{"compound": "monoclinic ordered Cd₀.₇₅Zn₀.₂₅Te", "space_group": "Pm, No. 6", "method": "PET-MAD-S 1.6 (machine-learned potential)", "lowest optical phonon at the zone centre (negative if imaginary) [cm⁻¹]": 25.03}
{"compound": "trigonal NbWS₃Se", "space_group": "P3m1, No. 156", "method": "GFN1-xTB (tight binding)", "lowest optical phonon at the zone centre (negative if imaginary) [cm⁻¹]": 12.70}
{"compound": "trigonal ordered In₀.₅Ga₀.₅AlSe₃", "space_group": "P3̄m1, No. 164", "method": "PBEsol", "lowest optical phonon at the zone centre (negative if imaginary) [cm⁻¹]": 27.71}
{"compound": "K2GeF6", "space_group": "P-3m1", "system": "+1% uniaxial strain along [0001], other dimensions held", "experimental value": "unstrained K2GeF6 (P-3m1): refractive index = 1.381 (at 589 nm, least principal value)", "method": "PBEsol", "lowest optical phonon at the zone centre (negative if imaginary) [cm⁻¹]": 73.61, "mean electronic relative permittivity": 2.093, "long-wavelength refractive index (mean over directions)": 1.447, "birefringence (extraordinary less ordinary index)": -0.014}